Computed values

titanium tungsten carbide Ti2WC2 (space group R3m, no. 160) | PET-OMat-S (machine-learned potential) | volume: 11.7 Å³ per atom
Pt2Cs4S2TeSe (space group Cm, no. 8) | r²SCAN | volume: 32.5 Å³ per atom